compound & space group & case & theory & remark & result \\
\hline
wurtzite Al0.75Sc0.25N with Y on 8.33% of the cation sites & - & stress-free, one quasi-random Al32Sc12Y4N48 cell, single domain & r2SCAN+rVV10 & not checked against measurements & C$_{11}$ 292 GPa; C$_{12}$ 150 GPa; C$_{13}$ 129 GPa; C$_{33}$ 224 GPa; C$_{44}$ 96 GPa \\
B-substituted wurtzite AlN (25% of all cation sites) with substitution limited to every second c-plane cation layer & - & relaxed lattice, Al$_{36}$B$_{12}$N$_{48}$ simulation cell & HSE06 & - & c-axis longitudinal acoustic velocity with piezoelectric stiffening 11.79 km/s \\
bare W(110) slab & - & reaction HfCl4 → HfCl3* + Cl* at a full inhibitor layer of trimethoxy(phenyl)silane (bound by SiPh(OMe)3 → SiC9H13O3* + ½ H2; 1.3 per nm²), less one molecule per cell,, 1.48 nm² surface unit cell & r2SCAN+rVV10 & - & TS bond length of the reacting Hf–Cl pair 3.03 angstrom; TS bond length of the reacting Cl–W pair 2.78 angstrom \\
OH-terminated α-quartz SiO$_2$(0001) (geminal silanols, 9.7 OH/nm²) & - & etch step (*O)SiF3 + HCl(g) + H2O(g) → *OH + H2O(g) + SiClF3(g) (HCl breaking the last Si-O back bond, with H2O as the proton's relay; once the site has reacted with 1 HF), 1.44 nm² supercell & HSE06-D3(BJ)//r2SCAN+rVV10 with a ωB97M-V cluster correction & not checked against measurements; a better way to the gas may need less & desorption energy E$_{des}$ of both gas-phase products 1.30 eV \\
non-crystalline Si$_3$N$_4$ with 4.3 surface NH$_2$ and 4.3 surface NH per square nanometer & - & reaction [C5H7O2]* + HfCp2Me2 → Me* + [C5H7O2]Hf(C5H5)2Me (HfCp2Me2 = bis(cyclopentadienyl)dimethylhafnium) at a full inhibitor layer of acetylacetone (enol) (bound by Hacac + NH2* → C5H7O2* + NH3; 3.4 per nm²), less one molecule per cell,, lateral cell area 1.16 nm², under 10 Pa of gas & transition-state theory on r2SCAN+rVV10 & not checked against measurements; from a constrained structure, not a true saddle; its edge-sharing tetrahedra may be unusually reactive; one patch of a glass that a learned potential made; the slab has a lower form; with estimated vibrations & lg(A/s⁻¹) for the forward reaction of the adsorbed reactant, T = 250 °C 10.9; base-10 logarithm of the unimolecular rate constant from the adsorbed state in s⁻¹ at 250 °C -31.9 \\
single hafnium adatom on suspended monolayer PtS$_2$ (1T polytype) without defects & - & adatom at its adsorption site, supercell with 48 sheet atoms & r2SCAN+rVV10 & - & ε$_{HOMO}$ relative to E$_{vac}$ on the atom's side -5.28 eV; LUMO energy relative to the vacuum level on the atom's side -4.63 eV \\
a-InGaZnO$_4$ at a low density of 4.75 g/cm³ & - & Ga atom (bonded to 4 O; 3.94 Å from the defect) at an O vacancy holding two H (charge +2; as one H on metal and a hydroxyl; the missing O was bonded to 2 In, 1 Ga and 1 Zn; nearest metals Zn at 2.0 Å, Ga at 2.1 Å, In at 2.6 Å, In at 2.7 Å and Ga at 3.3 Å) & HSE06 on r2SCAN geometries & such values missed their lab check; a learned potential made the glass & C_Q (e²qQ/h) of ⁷¹Ga 10.6 MHz \\
diamond cubic Si & Fd-3m & In-vacancy complex, charge -2, spin 1/2, about C2h symmetry, nucleus: Si with 4 Si at 2.35 to 2.36 Å, 3.92 Å from the atom with the most spin, mean of 4 alike & r2SCAN on HSE06 geometries & rough, as it's sensitive to the k-mesh; the isotropic part lacks core polarization & ²⁹Si isotropic hf coupling (A$_{xx}$ + A$_{yy}$ + A$_{zz}$)/3 -8.73 MHz; b(²⁹Si) (A∥ = a + 2b) -2.05 MHz \\
gas-phase reaction Mo(N(CH3)2)4 → Mo(N(CH3)2)3 + N(CH3)2 & - & - & r2SCAN-D4//PBE0-D3(BJ) & not checked against measurements & ΔH$_r$(T = 298 K) 268.5 kJ/mol \\
reaction Ta(N(CH3)2)3(NH2)* → Ta(N(CH3)2)3(NH)* + H* on N-terminated ε-TaN(10-11) & - & - & RPBE//rev-vdW-DF2 & this method puts whole depositions too far uphill & energy change of the surface reaction, each species adsorbed on its own -1.38 eV \\
LuNiPb & P-62m & r²SCAN geometry & r2SCAN with spin–orbit coupling & - & Sharvin conductance per unit area through the (0001) plane 0.504 ×10¹⁵ S/m²; Sharvin conductance per unit area through the (10-10) plane 0.162 ×10¹⁵ S/m²; Sharvin conductance per unit area through the (11-20) plane 0.159 ×10¹⁵ S/m²; Sharvin conductance per unit area through the (10-11) plane 0.443 ×10¹⁵ S/m² \\
gaseous Ta(NEt)Br3 & - & name: tribromo(ethylimido)tantalum & binary-encounter-Bethe (BEB) theory on Hartree-Fock orbitals with an ωB97M-V threshold & not checked against measurements; Hartree-Fock's electronic state may differ from DFT's & Maxwellian electron-impact ionization rate coefficient at T$_e$ = 2 eV 5.7e-16 m³/s; Maxwellian electron-impact ionization rate coefficient at T$_e$ = 3 eV 4.8e-15 m³/s; Maxwellian electron-impact ionization rate coefficient at T$_e$ = 5 eV 3.2e-14 m³/s; Maxwellian electron-impact ionization rate coefficient at T$_e$ = 10 eV 1.6e-13 m³/s \\